Simulation summary

barium magnesium germanide (BaMg4Ge3) (space group P4/mmm, tetragonal), r2SCAN structure by r2SCAN+SOC + Boltzmann transport with a constant mean free path (remark: the same calculation in r2SCAN missed its lab check; its Fermi surface is small, so slight doping could change this greatly; the mean Hall coefficient's sign depends on the scattering that is assumed) => normal Hall coefficient at 295 K (low field along a, negative for n-type conduction) 130 ×10⁻¹⁰ m³/C, low-field ordinary R_H (295 K, H ∥ c) -64.3 ×10⁻¹⁰ m³/C, ordinary ⟨R_H⟩ (295 K, B → 0, orientation average) 65.1 ×10⁻¹⁰ m³/C
corundum-type gallia, B_{i} by DD-RSH-CAM => nearest-neighbour distance d_NN of B (neighbour: O), charge +3 1.38 Å, nearest-neighbour distance d_NN of B (neighbour: O), charge +1 1.51 Å
Si(110) with all other surface sites terminated by H, reaction Si2Cl6(g) → Si2Cl5* + Cl* (dissociative adsorption) at two bonded surface atoms (bare Si and bare Si), 1.25 nm² cell by r2SCAN+rVV10 (remark: not checked against measurements) => binding energy of the reactant to the surface (negative if bound) -0.43 eV, E(product) − E(separated reactants) -2.26 eV
C14 Laves phase Li2Ca (space group P63/mmc), r2SCAN structure by LAK => v_F (Fermi-surface average) 7.09 ×10⁵ m/s
SiO2 on the polar faces of 4H-SiC (model 4), Si atom (bonded to 4 C at 1.85 to 1.89 Å; 1.9 Å from the defect's centre; 1.4 Å into the 4H-SiC from the interface at the C face (000-1) of 4H-SiC) at a C dangling bond (backed by three Si) (charge 0; spin moment 1 μB; 0.9 Å into the 4H-SiC from the interface at the C face (000-1) of 4H-SiC) in a stack by r2SCAN ΔSCF on HSE06 geometries (remark: atoms' shifts narrowly missed their lab check; one small model of the interface; the mean of any spin-split line; the frozen core made Si's shifts 12% too large in test molecules) => Si 2p CLS vs. the mean BE inside defect-free 4H-SiC 0.13 eV
gaseous TiOI⁻, triplet, anion of: iodooxotitanium by r2SCAN-D4//ωB97X-D3(BJ) (remark: the singlet is spin-contaminated, so the true gap is probably about twice this) => ΔE(triplet → singlet) excluding zero-point energy 0.25 eV
single W adatom on a monolayer of W adopting the in-plane lattice of Mo(110) by r2SCAN+rVV10 (remark: not checked against measurements; the added element's arrangement is assumed) => lowest hopping diffusion barrier 0.931 eV
reaction of SiH2(NH2)-NHSiH3 (H-rich nitride or polysilazane model cluster) with liquid water to break the Si–N bond, 3 further explicit waters, in pure water, associative path by B3LYP-D4/C-PCM (remark: this method missed its lab check; ωB97M-V's Si-N barriers are far below those from measured etch rates) => Gibbs free energy increase at 25 °C between the two points that define the ωB97M-V barrier 74.3 kJ/mol
intermetallic Hf5Sn3 (space group P63/mcm, hexagonal), r2SCAN structure by r2SCAN + Boltzmann transport with a constant mean free path (remark: this method missed its lab check; the bands' parts of the mean Hall coefficient nearly cancel, so unequal scattering could change even its sign) => Hall carrier concentration n_H at 295 K (from the magnitude of the mean R_H) 6.06 ×10²² cm⁻³, μ_Hall/ℓ (T = 295 K, MFP ℓ in nm) 0.383 cm²/Vs
polar orthorhombic (Pca21) ZrO2 with La on 3.12% of the cation sites and Nb on 3.12% of the cation sites, stress-free, one quasi-random Zr30LaNbO64 cell, lowest unconstrained path found for polarization reversal in 32 formula units by DFT (r2SCAN) (remark: not checked against measurements) => polarization switching barrier 29.2 meV per formula unit
fluorinated m-HfO2(-111) (18.3 F/nm²), one impact of a neutral 50 eV Ar atom, incident along the normal, on a line that passes 1.14 Å from F 1.0 Å above the top and 1.30 Å from Hf 0.5 Å below the top, slab at 0 K by DFT (r2SCAN) (remark: not checked against measurements; one trajectory, not a mean) => lasting energy change (of the relaxed slab holding the Ar and whatever left it, at rest, over the untouched slab and the free projectile) 7.52 eV
an isolated pair of neutral Al and Ar atoms, lowest electronic state found, classical scattering by the repulsive part of the potential, Ar striking Al at rest, by laboratory energy by scalar-relativistic r2SCAN (remark: not checked against measurements) => nuclear stopping cross-section ε_n at an incident energy of 248 eV 392 eV Å², nuclear stopping cross-section ε_n at an incident energy of 744 eV 599 eV Å², nuclear stopping cross-section ε_n at an incident energy of 2481 eV 879 eV Å², nuclear stopping cross-section ε_n at an incident energy of 7442 eV 1090 eV Å²